{"formula": "tetragonal Mn1 Ru3 V4", "sg": "P4/mmm, No. 123", "xc": "r2SCAN", "bare intraband plasma frequency ħω_p [eV]": 4.95, "lowest of the three principal unscreened plasma energies [eV]": 3.99, "lowest-energy plasmon [eV]": 10.86, "solar absorptivity of the opaque material [%]": 38, "daylight transmittance of a 10 nm film [%]": 14, "width of the hyperbolic region [eV]": 0.00}
{"formula": "orthorhombic Ca2 La1 Se3", "sg": "Immm, No. 71", "xc": "r2SCAN+rVV10", "bare intraband plasma frequency ħω_p [eV]": 3.50, "lowest of the three principal unscreened plasma energies [eV]": 3.25, "lowest-energy plasmon [eV]": 1.43, "energy width of the transparent range above the plasmon [eV]": 0.12, "solar absorptivity of the opaque material [%]": 68, "daylight transmittance of a 10 nm film [%]": 89}
{"formula": "orthorhombic B1 C1 Hf2", "sg": "Cmcm, No. 63", "xc": "r2SCAN", "bare intraband plasma frequency ħω_p [eV]": 4.09, "lowest of the three principal unscreened plasma energies [eV]": 3.19, "lowest-energy plasmon [eV]": 20.92, "solar absorptivity of the opaque material [%]": 54, "daylight transmittance of a 10 nm film [%]": 28, "width of the hyperbolic region [eV]": 0.08}
{"formula": "Sc2Pd2Ga3Al", "sg": "Cm", "xc": "r2SCAN", "bare intraband plasma frequency ħω_p [eV]": 4.13, "lowest of the three principal unscreened plasma energies [eV]": 3.60, "lowest-energy plasmon [eV]": 14.34, "−Re(ε)/Im(ε) at a wavelength of 633 nm": 0.07, "solar absorptivity of the opaque material [%]": 43, "daylight transmittance of a 10 nm film [%]": 25}
{"formula": "tetragonal Co2 Ga3 V1", "sg": "P4/mmm, No. 123", "xc": "r2SCAN", "bare intraband plasma frequency ħω_p [eV]": 2.83, "lowest of the three principal unscreened plasma energies [eV]": 2.21, "lowest-energy plasmon [eV]": 17.45, "−Re(ε)/Im(ε) at a wavelength of 633 nm": 0.17, "solar absorptivity of the opaque material [%]": 43, "daylight transmittance of a 10 nm film [%]": 23}
{"formula": "LaCF", "sg": "C2/m", "xc": "r2SCAN", "bare intraband plasma frequency ħω_p [eV]": 3.79, "lowest of the three principal unscreened plasma energies [eV]": 0.79, "lowest-energy plasmon [eV]": 2.54, "energy width of the transparent range above the plasmon [eV]": 0.00, "solar absorptivity of the opaque material [%]": 57, "daylight transmittance of a 10 nm film [%]": 77}
{"formula": "tetragonal Ag1 Pd9 Ti2", "sg": "P4/mmm, No. 123", "xc": "r2SCAN", "bare intraband plasma frequency ħω_p [eV]": 3.89, "lowest of the three principal unscreened plasma energies [eV]": 2.49, "lowest-energy plasmon [eV]": 8.41, "−Re(ε)/Im(ε) at a wavelength of 633 nm": 0.19, "solar absorptivity of the opaque material [%]": 37, "daylight transmittance of a 10 nm film [%]": 13}
{"formula": "Ti6WRh5", "sg": "Cmmm", "xc": "r2SCAN", "bare intraband plasma frequency ħω_p [eV]": 4.08, "lowest of the three principal unscreened plasma energies [eV]": 3.61, "lowest-energy plasmon [eV]": 11.45, "solar absorptivity of the opaque material [%]": 41, "daylight transmittance of a 10 nm film [%]": 15, "width of the hyperbolic region [eV]": 0.00}